We ran DFT (PBEsol) on the (100) surface plane of Sc2Cu2Zn (P4/mbm, #127) (thickness t = 7.0 Å) and found that its surface energy is 1.57 J/m2.
When the (100) surface plane of CsCaMnCl6 (C2, #5) (thickness t = 3.5 Å) is calculated with r2SCAN+rVV10 (remark: doubtful: it includes the strain energy of another functional's geometry), the surface energy is 0.23 J/m2.
When the (001) surface plane of Nb8Pd (Fmmm, #69) (thickness t = 13.7 Å) is calculated with r2SCAN+SOC (remark: doubtful: it includes the strain energy of another functional's geometry), the surface energy is 2.56 J/m2.
We ran hybrid DFT (HSE06) on the (11-20) surface of TiPo (P63/mmc) (7.4 Å film) (remark: doubtful: it includes the strain energy of another functional's geometry) and found that its surface energy is 0.42 J/m2.